First-principles data

At the PET-OMat-S (machine-learned potential) level, BaGa (R-3m, rhombohedral) (-3% uniaxial strain along [11-20]) shows a V/N of 39 Å³ per atom. According to r2SCAN, ordered Hf0.25Zr0.75O2 (P1, triclinic) has a V/N of 12 Å³ per atom. At the PBEsol level, KCu4S3 (P4/mmm) shows a V/N of 17 Å³ per atom. According to HSE06, Rh3Pt (I4/mmm, tetragonal) has a V/N of 14 Å³ per atom. At the r2SCAN level, HfMnCuRh (F-43m) shows a V/N of 16 Å³ per atom. At the SG4 level, GeSbAs2 (Cm, monoclinic) (remark: doubtful: it relaxed to a cell whose proportions differ from the given one's by over 8%) shows a V/N of 22 Å³ per atom. At the LDA level, Sn2SSe2Te (P3m1, trigonal) (remark: doubtful: it relaxed to a cell whose proportions differ from the given one's by over 8%) shows a V/N of 25 Å³ per atom. According to LDA, GeSi5C6 (C222, orthorhombic) has a V/N of 10 Å³ per atom.